First-principles data

1. Ibam SiSe2(100) on Pnma K2SO4(100): r2SCAN+rVV10 work of separation 0.194 J/m², shortest interatomic distance across the interface 3.11 Å, interfacial dipole shift 0.524 eV
2. InP (100) [F-43m] on Ga2Te5 (121) [I4/m]: r2SCAN+rVV10 work of separation 0.721 J/m², shortest interatomic distance across the interface 2.31 Å, interfacial dipole shift -0.398 eV
3. MgO (100) [Fm-3m] on Sr3SiO5 (101) [P4/ncc]: r2SCAN+rVV10 work of separation 0.961 J/m², shortest interatomic distance across the interface 2.00 Å, interfacial dipole shift 0.218 eV
4. I41/a SrZnF4(112) on R-3m YOF(01-12): r2SCAN+rVV10 work of separation 1.50 J/m², shortest interatomic distance across the interface 1.93 Å, interfacial dipole shift 0.421 eV
5. HfO2 (210) [Pca21] on GaN (11-20) [P63mc]: r2SCAN+rVV10 work of separation 1.65 J/m², shortest interatomic distance across the interface 1.89 Å, interfacial dipole shift -0.564 eV
6. V(110) on ZrO2(210) (polar orthorhombic hafnia structure): r2SCAN+rVV10 (remark: this method failed a lab check: a work of adhesion's change between two substrates) work of separation 2.17 J/m², metal–substrate work of adhesion W_a (not exceeding 2σ_metal) 2.17 J/m², contact angle 105 °
7. Fm-3m TiN(100) on P63/mmc V2AlC(0001): r2SCAN+rVV10 work of separation 3.08 J/m², shortest interatomic distance across the interface 2.08 Å, work function of TiN minus that of V2AlC -2.07 eV
8. W (110) [Im-3m] on HfO2 (111) [Fm-3m]: r2SCAN+rVV10 (remark: this method failed a lab check: work of separation) work of separation 1.60 J/m²
9. BaMoO4 (001) [I41/a] on HfO2 (001) [P42/nmc]: r2SCAN+rVV10 work of separation 1.17 J/m², shortest interatomic distance across the interface 2.08 Å, interfacial dipole shift -1.47 eV
10. Ti (0001) [P63/mmc] on RbI (100) [Fm-3m], coincidence cell 3: r2SCAN+rVV10 (remark: this method failed a lab check: work of separation) work of separation 0.532 J/m²
11. BaF2 (110) [Fm-3m] on RuSb2 (010) [Pnnm], coincidence cell 2: r2SCAN+rVV10 work of separation 0.290 J/m², shortest interatomic distance across the interface 2.15 Å, interfacial dipole shift -1.76 eV
12. ScAl3 (110) [Pm-3m] on LiO (10-10) [P63/mmc]: r2SCAN+rVV10 (remark: this method failed a lab check: work of separation) work of separation 4.38 J/m²
13. BaZrO3 (100) [Pm-3m] on TiO2 (100) [P42/mnm]: r2SCAN+rVV10 work of separation 1.21 J/m², shortest interatomic distance across the interface 1.76 Å, interfacial dipole shift -1.55 eV
14. KF (100) [Fm-3m] on GdNbO4 (110) [C2/c]: r2SCAN+rVV10 work of separation 0.770 J/m², shortest interatomic distance across the interface 2.27 Å, interfacial dipole shift -1.19 eV
15. Sb (01-15) [R-3m] on V2O5 (001) [P21/m]: r2SCAN+rVV10 (remark: this method failed a lab check: work of separation) work of separation 0.466 J/m²
16. Mg2Si (110) [Fm-3m] on RbLaO2 (0001) [R-3m], coincidence cell 4: r2SCAN+rVV10 work of separation 0.218 J/m², shortest interatomic distance across the interface 3.68 Å, interfacial dipole shift 1.80 eV